AlGaSeS, two-dimensional (2D) nanosheet
functional: DFT-r2SCAN
remark: doubtful
E<sub>vac</sub> − E<sub>CBM</sub>: 3.45 eV

MgS2 [R-3m], (11-20) surface, 9.8 Å film
functional: DFT-HSE06
E<sub>vac</sub> − E<sub>CBM</sub>: 3.46 eV

GaAlPSb (11-20) surface [#160], 4.1 Å slab
functional: DFT-PBE
E<sub>vac</sub> − E<sub>CBM</sub>: 3.53 eV

Hf<sub>2</sub>CN [#123], B substitutional on C (B<sub>C</sub>), B doping level: 25%
functional: DFT-PBEsol
average DOS within approximately ±0.4 eV of the Fermi level: 0.227 states/eV per atom

TaNbO5 [Pmn21], (100) surface, 5.8 Å film
functional: revTPSS
E<sub>vac</sub> − E<sub>CBM</sub>: 3.79 eV

MgHgSeTe [#156], neutral Se-on-Te antisite defect (Se<sub>Te</sub>), 36 atoms/cell
functional: r2SCANh
theoretical largest E<sub>g</sub> near the Fermi energy: 0.851 eV
theoretical gap between the highest occupied and lowest unoccupied levels: 0.851 eV

ZrTi<sub>4</sub>N<sub>5</sub> [#12]
functional: r2SCAN+D3(BJ)
average DOS within approximately ±0.4 eV of the Fermi level: 0.399 states/eV per atom

spinel MgRh<sub>2</sub>O<sub>4</sub>, neutral Rh vacancy (V<sub>Rh</sub>), 28 atoms/cell
functional: DFT-PBE
average displacement of first-nearest-neighbor atoms away from the defect site: 0.181 angstrom
maximum atomic displacement in the host lattice: 0.245 angstrom